MgSb2Sr2 (space group Cmc21) by r2SCAN+rVV10 → maximum phonon frequency 275 1/cm, highest Γ-point LO phonon wavenumber 272 1/cm, centroid of the phonon DOS 124 1/cm, Debye temperature from the mean phonon frequency 238 K, widest gap in the phonon density of states 27 1/cm, zero-point energy (ZPE) 23.1 meV per atom
Gd2W3O12 (space group C2/c) by r²SCAN → maximum phonon frequency 973 1/cm, highest Γ-point LO phonon wavenumber 973 1/cm, centroid of the phonon DOS 378 1/cm, Debye temperature from the mean phonon frequency 725 K, widest gap in the phonon density of states 112 1/cm, zero-point energy (ZPE) 70.3 meV per atom
TeZr2 (space group Pnma) by r²SCAN → maximum phonon frequency 233 1/cm, centroid of the phonon DOS 147 1/cm, Debye temperature from the mean phonon frequency 282 K, widest gap in the phonon density of states 0 1/cm, zero-point energy (ZPE) 27.3 meV per atom, specific isochoric heat capacity cv at T = 298 K 0.231 J/g·K
Ba2O7Ta2 (space group Cmcm) by r²SCAN → maximum phonon frequency 873 1/cm, highest Γ-point LO phonon wavenumber 869 1/cm, centroid of the phonon DOS 319 1/cm, Debye temperature from the mean phonon frequency 612 K, widest gap in the phonon density of states 33 1/cm, zero-point energy (ZPE) 59.3 meV per atom
BaCs2S4Th (space group P2/m) by r2SCAN+rVV10 → maximum phonon frequency 292 1/cm, highest Γ-point LO phonon wavenumber 292 1/cm, centroid of the phonon DOS 135 1/cm, Debye temperature from the mean phonon frequency 260 K, widest gap in the phonon density of states 18 1/cm, zero-point energy (ZPE) 25.2 meV per atom
LuO6V2 (space group P-1) by r2SCAN+U → maximum phonon frequency 928 1/cm, highest Γ-point LO phonon wavenumber 917 1/cm, centroid of the phonon DOS 390 1/cm, Debye temperature from the mean phonon frequency 748 K, widest gap in the phonon density of states 0 1/cm, zero-point energy (ZPE) 72.5 meV per atom
Ca2Se4Si (space group Pnma) by r2SCAN+rVV10 → maximum phonon frequency 462 1/cm, highest Γ-point LO phonon wavenumber 462 1/cm, centroid of the phonon DOS 179 1/cm, Debye temperature from the mean phonon frequency 344 K, widest gap in the phonon density of states 131 1/cm, zero-point energy (ZPE) 33.4 meV per atom
NiO24P6Ti3V2 (space group R3) by r2SCAN+U → maximum phonon frequency 1291 1/cm, highest Γ-point LO phonon wavenumber 1291 1/cm, centroid of the phonon DOS 497 1/cm, Debye temperature from the mean phonon frequency 952 K, widest gap in the phonon density of states 214 1/cm, zero-point energy (ZPE) 92.3 meV per atom